Computed values

Au₅Ta (C2/m), under 6 GPa pressure
functional: HSE06
calculated band gap: 0.00 eV

HP-bismuth trioxide
functional: r²SCAN
lowest zone-center optical phonon frequency (negative if imaginary): 17.56 1/cm
average ε_∞: 6.383
mean long-wavelength refractive index: 2.526
signed birefringence (n_ε − n_ω): 0.038
experimental value: Bi2O3 (P21/c): refractive index 2.45 (at 589 nm)

SnCu₂MgTe₃Se (Cm)
functional: SevenNet-0 (machine-learned potential)
ΔE_f: -0.38 eV atom⁻¹

BiAg₂Ni₃ (P6̄m2), same cell size and shape as Ni₃In₂Bi
functional: r²SCAN
average nearest-neighbor distance ⟨d_NN⟩: 2.620 Å
average distance from the Ag site to its 6 nearest neighbors: 2.649 Å

Ti₃SiC (Pm3̄m)
functional: SG4
lowest zone-center optical phonon frequency (negative if imaginary): 155.7 1/cm

PtRh₂MgB (P4/mmm)
functional: r²SCAN
near-Fermi-level density of states (DOS, window half-width ≈ 0.2 eV): 0.702 states/eV per atom
free-carrier plasma energy averaged over all directions: 4.110 eV
unscreened plasma energy in the basal plane: 4.310 eV
c-axis Drude plasma frequency: 3.678 eV
direction-averaged ρλ: 10.74 10⁻¹⁶ Ω m²
bulk resistivity × MFP, basal plane: 9.837 10⁻¹⁶ Ω m²

ZnMgBa₆Se₈ (R32)
functional: SG4
Θ_D (elastic): 211.3 K

RhVTa₂ (P4/mmm)
functional: PET-OMat-S (machine-learned potential)
cell volume per atom: 15.9 Å3/atom